Computed values

Compound	Space group	Case	Functional	Remark	Highest zone-center phonon [cm⁻¹]
tetragonal IrRh6Cd	P4/mmm	-	DFT (PBEsol)	without LO-TO splitting	239
Ca3Ag2Sn	P4/mmm	-	PET-OMat-S (machine-learned potential)	without LO-TO splitting	172
tetragonal LiSr2AgO4	P4/mmm	-	vdW-DF2	without LO-TO splitting	513
monoclinic Cs2RbTl3I6	C2/m	-	PET-OMAD-S (machine-learned potential)	without LO-TO splitting	71
trigonal Sr3PbHf2O9	P-3m1	-	MACE-MPA-0 (machine-learned potential)	without LO-TO splitting	789
Li2MgCdBi2	P-4m2	-	r2SCAN meta-GGA	without LO-TO splitting	305
TiGe	Cmmm	-	PET-OMat-S (machine-learned potential)	without LO-TO splitting	297
NiNbO3	R-3c	-	PET-OMat-S (machine-learned potential)	without LO-TO splitting	743
cubic HfMnIrRh	F-43m	-	SOGGA11	without LO-TO splitting	198
tetragonal V5WFe4	P4/mmm	-	PET-OMat-S (machine-learned potential)	without LO-TO splitting	325
tetragonal Ta2Co9Ni	P4/mmm	-	DFT (PBEsol)	without LO-TO splitting	275
rhombohedral CuNi2IO6	R3	-	PET-OMat-S (machine-learned potential)	without LO-TO splitting	511
rock-salt tantalum carbide	Fm-3m	(001)-plane biaxial strain: +0.8%	MACE-MPA-0 (machine-learned potential)	without LO-TO splitting	451
orthorhombic CoCu2Pt2Pd4	Imm2	-	PET-OMat-S (machine-learned potential)	without LO-TO splitting	205
BaYCu2Pb2	P-3m1	-	PET-OMat-S (machine-learned potential)	without LO-TO splitting	154
tetragonal Cd2CoPtN	P4/mmm	-	PET-OMat-S (machine-learned potential)	without LO-TO splitting	906
tetragonal Cd4S2SeTe	P-4m2	-	PET-OMAD-S (machine-learned potential)	without LO-TO splitting	264
nickeline (nickel arsenide)	-	(0001)-plane biaxial strain: +2.25%	r2SCAN meta-GGA	without LO-TO splitting	301
cubic ZrFeCoGa	F-43m	-	DFT (PBEsol)	without LO-TO splitting	247
C10H6Tl2F4N4	C2/m	-	rVV10	without LO-TO splitting	3237
monoclinic C28H20N2O2S2	P21/c	at 1.5 gigapascals	r2SCAN+D3(BJ)	without LO-TO splitting	3259
monoclinic K2AuAgTe2	C2/m	-	PET-OMat-S (machine-learned potential)	without LO-TO splitting	210
rhombohedral HgMgS2	R3m	-	vdW-DF	without LO-TO splitting	318
Ti3TaCd2C2	P3m1	-	PET-MAD-S 1.6 (machine-learned potential)	without LO-TO splitting	660
CaLaIn4	F-43m	-	HSE06 hybrid DFT	without LO-TO splitting	188
rhombohedral In4GaAs4P	R3m	-	PET-OMAD-S (machine-learned potential)	without LO-TO splitting	313
tetragonal CuGa2PSe2	I-4m2	-	DFT-LDA	without LO-TO splitting	363
tetragonal Fe7Ga	I4/mmm	-	r2SCAN meta-GGA	without LO-TO splitting	300
rhombohedral Hg2Cd5S4Se3	R3m	-	Stillinger-Weber (force field)	without LO-TO splitting	368
cubic LaAg3O4	Pm-3n	-	SevenNet-0 (machine-learned potential)	without LO-TO splitting	407
FeIrO4	I41md	-	MACE-MPA-0 (machine-learned potential)	without LO-TO splitting	623
Y2O2Te	I4/mmm	-	r2SCAN meta-GGA	without LO-TO splitting	516